{"formula": "LaCuAu11", "sg": "C2/m", "xc": "DFT-r2SCAN", "average volume per atom [Å³ per atom]": 18.8}
{"formula": "Rb2Mg2TeO6", "sg": "C2/m", "xc": "DFT-r2SCAN", "average volume per atom [Å³ per atom]": 14.8}
{"formula": "Y3PtZn3", "sg": "Imm2", "xc": "DFT-r2SCAN", "average volume per atom [Å³ per atom]": 22.1}
{"formula": "Sr2PuCl8", "sg": "C2/m", "xc": "r²SCAN+rVV10", "average volume per atom [Å³ per atom]": 28.9}
{"formula": "ZrFeRuSn", "sg": "F-43m", "xc": "DFT-r2SCAN", "average volume per atom [Å³ per atom]": 16.5}
{"formula": "Ca3Ag7Zn4", "sg": "C2/m", "xc": "DFT-r2SCAN", "average volume per atom [Å³ per atom]": 20.0}
{"formula": "SrNiBi3", "sg": "Pmn2_1", "xc": "r²SCAN+rVV10", "average volume per atom [Å³ per atom]": 27.8}
{"formula": "Ta2NbTe6", "sg": "C2/m", "xc": "r²SCAN+rVV10", "average volume per atom [Å³ per atom]": 27.4}
{"formula": "La5Ni2Au", "sg": "I4/mcm", "xc": "DFT-r2SCAN", "average volume per atom [Å³ per atom]": 26.9}
{"formula": "Li2Ba2US5", "sg": "C2/m", "xc": "DFT-r2SCAN", "average volume per atom [Å³ per atom]": 24.6}
{"formula": "Tm2O2(CN2)", "sg": "P-3m1", "xc": "DFT-r2SCAN", "average volume per atom [Å³ per atom]": 13.2}
{"formula": "Ba2PdH2S10O34", "sg": "P-1", "xc": "DFT-r2SCAN", "average volume per atom [Å³ per atom]": 13.8}